Calculated properties

Calculations on Sn(NMe2)4 adsorbed on GaN(0001), with OH on three in four of the top Ga atoms and H2O on the rest (adsorbed as the whole molecule, 0.95 per square nanometre) with r²SCAN+rVV10 (remark: the slab has an unscreened polarization field; the surface is metastable, as it has a lower form) yield a shortest H···N hydrogen-bond distance (surface O-H donor) of 1.91 Å, a largest change in Sn-N bond length on adsorption of 0.026 Å and a largest change in C-N bond length on adsorption of 0.013 Å. With r²SCAN on r²SCAN+rVV10 geometries, we obtain for a C atom (in a molecule with no bond to the surface; bonded to H, C and N; 0.5 Å above the adsorbate-free surface's top heavy atom) of intact adsorbed imidazole on TMS-functionalized α-cristobalite SiO2(101) with 2.4 O-TMS and 2.4 OH per nm² (0.61 nm⁻² coverage) (remark: one of several forms of this termination) a ground-state QTAIM charge of C of 0.33 e, an atoms-in-molecules (AIM) charge on C with the core vacancy present and its charge counted of -0.74 e and a core-hole-induced increase in the adsorbate's Bader electron count (overestimates CT) of 0.09. Calculations on Ce-site Gd in cubic CeO2 with DD-RSH-CAM (remark: a further charge may be stable; this method missed its lab check) yield a highest stable charge q of 3 e and a lowest thermodynamically stable charge state of -1 e. With r2SCAN meta-GGA, we obtain for a missing nitrogen atom with 2 added hydrogen atoms near the GaN(0001)/Al2O3 interface (1.5 Å inside GaN from interface 1, Al2O3/GaN on the (0001) Ga face) (remark: one site in one model; an unsure charge correction; not checked against measurements) a binding energy of 2 H relative to free atoms (positive = bound), in charge state -3 before and after of 4.93 eV. Calculations on a Ga atom (bonded to 4 O; 2.91 Å from the defect) at an O vacancy holding one H (charge -1; as H on metal; the missing O was bonded to 2 In and 1 Ga; nearest metals In at 2.0 Å, Ga at 2.2 Å, In at 2.3 Å, In at 3.4 Å and Ga at 3.6 Å) in amorphous In-Ga-Zn-O (In:Ga:Zn = 3:1:1) with r2SCAN meta-GGA (remark: not checked against measurements; a learned potential made the glass; metals trap two of the electrons, and in HSE06 such forms are almost never as stable as charge +1; without the cell's charged background, about 0.2 eV higher per unit of positive charge; with the core hole its sign may differ) yield a Ga 1s XPS binding energy shift (initial-state approximation) referenced to the mean of all Ga sites in the defect-free film of -0.07 eV and an initial-state gallium 1s core-electron binding energy minus that of the same atom without the defect of -0.04 eV. With HSE06 hybrid DFT, we obtain for Ag on Al's site in AlSb (F-43m) (with the pure elements as reservoirs) (remark: not checked against measurements) a defect formation energy E^f for a mid-gap Fermi level of 1.58 eV, a q minimizing the formation energy E_f(q) at EF = Eg/2 above the VBM of -2 e, a defect formation energy of the 0 charge state for EF at the valence band edge of 2.19 eV, a defect formation energy of the -1 charge state for EF at the valence band edge of 2.57 eV and a defect formation energy of the -2 charge state for EF at the valence band edge of 3.33 eV. With PBEsol ΔSCF on r²SCAN geometries, we obtain for Ta on Zr's site next to a vacancy of O in monoclinic ZrO2 (P21/c) (charge -3, on the O site with 3 Zr at 2.05 to 2.16 Å, atom: O with 3 Zr at 2.07 to 2.29 Å and 1 Ta at 2.15 Å, 2.1 Å from the defect) (remark: such values missed their lab check) an O 1s core-level shift relative to the same site in the perfect crystal of -0.56 eV and an O 1s core-level shift with respect to the site-averaged pristine bulk value of -0.34 eV. Calculations on the reaction MoO2(acac)2* → MoO2(acac)* + acac* on Mo(110) precovered with 14.3 Al per nm² (1.75 nm² cell, acac: acetylacetonate) with optB88-vdW//rev-vdW-DF2 (remark: the same calculation in rev-vdW-DF2 missed its lab check on clean surfaces' barriers; the barrier may be too high, as the path starts above the reactants' lowest state; a lower path, on which other bonds change too, may exist; only an estimate, as no saddle converged; further bonds break past the saddle) yield a reaction barrier measured from the adsorbed reactant of 1.70 eV, a transition-state energy relative to the gas-phase reactant of -3.70 eV and a transition-state energy relative to that on the clean surface, both referenced to the gas phase of 2.22 eV. Calculations on plasma-free ALD of Ir metal on Ir(100) by successive pulses of Ir(CH2CHCH2)3, O2 and H2 (doses: 10 Pa for 2 s then 100 Pa for 10 s then 100 Pa for 10 s, with 5 s purges) with a mean-field microkinetic model on optB88-vdW//rev-vdW-DF2 (worse than guessing on published processes) (remark: this model missed its lab check; the model has no sink for the precursor's carbon, so any that stays limits growth; no growth of Ir; that may be false, as this functional puts deposition too far uphill) yield a net Ir loading per cycle at T = 100 °C of 0.086 atoms/nm². Calculations on the Mg-Ge pair (Mg_Si–Ge_Si) in beta-Si3N4 (charge -1, spin 1/2, about Cs symmetry, nucleus: Ge with 4 N at 1.81 to 1.82 Å, part of the defect, 1.82 Å from the atom with the most spin) with HSE06 hybrid DFT (remark: the isotropic part lacks core polarization) yield a smallest-magnitude principal value of the ⁷³Ge hyperfine tensor of 14.6 MHz, a ⁷³Ge hyperfine principal value A2 (ordered by magnitude) of 15.1 MHz and a germanium-73 hyperfine interaction along the principal axis of strongest coupling of 16.4 MHz. With r2SCAN meta-GGA, we obtain for interstitial O near the interface of orthorhombic Hf0.5Zr0.5O2(100) on amorphous Al2O3 (4.4 Å into the amorphous Al2O3 from interface 1, bonded to 3 Al at charge 0, bonded to 3 Al at charge -2) (remark: one site in one model; a metastable level in HSE06; the defect moves or rebonds away from this site; a charge may be bound only by the small cell; its depth differs with its charge; the same calculation in HSE06 missed its lab check) a (0/-1) charge transition level above the VBM of orthorhombic Hf0.5Zr0.5O2 of 1.98 eV. Calculations on the N-N pair (N_O–N_O) in orthorhombic Hf1 O2 (#29) (charge state +4, 4-fold coordinated O site, C1 symmetry) with HSE06 at r²SCAN's lattice yield a d(N–N) at the defect of 1.108 Å. With HSE06 on r²SCAN+rVV10 geometries, we obtain for polar orthorhombic (Pca21) Hf0.75Zr0.25O2 with La on 6.25% of the cation sites and compensating vacancies on 1.56% of the O sites (stress-free, one quasi-random Hf23Zr7La2O63 cell, uniform polarization reversal through the tetragonal structure) (remark: the tetragonal structure is distorted) a theoretical electronic band gap (at the transition state) of 5.76 eV. With LAK on r²SCAN geometries, we obtain for the 102 O atoms in amorphous In-Ga-Zn-O (In:Ga:Zn = 2:3:1) (quenched structure 7, no defects) (remark: such values missed their lab check; a learned potential made the glass) an average absolute nuclear quadrupole coupling constant C_Q of ¹⁷O across all sites of 3.97 MHz, a mean oxygen-17 quadrupolar coupling magnitude C_Q for the 3 atoms with 2 metal nearest neighbours of 4.73 MHz, a mean oxygen-17 quadrupolar coupling magnitude C_Q for the 69 atoms with 3 metal nearest neighbours of 4.51 MHz and a mean oxygen-17 quadrupolar coupling magnitude C_Q for the 30 atoms with 4 metal nearest neighbours of 2.65 MHz. Calculations on the reaction Co(CO)4* → Co(CO)3* + CO* on Si-terminated CoSi2(111) precovered with 5.4 CH3 per nm² (simulation cell of 1.12 nm² in the surface plane) with rev-vdW-DF2 (remark: this method missed its lab check on clean surfaces' barriers; the surface itself rearranges; any barrier to entering the layer is left out; only an estimate, as no saddle converged) yield a transition-state energy relative to the gas-phase reactant of -1.63 eV. With r2SCAN meta-GGA, we obtain for Si-site Sn in orthorhombic Si2 Ti1 (#63) (most stable of the symmetry-inequivalent sites) a net Bader charge of tin of -0.20 e, a local magnetic moment on Sn of 0 μB, a relaxation volume of 10.9 Å³, a d_min(Sn-Si) of 2.63 Å and a d_min(Sn-Ti) of 2.74 Å.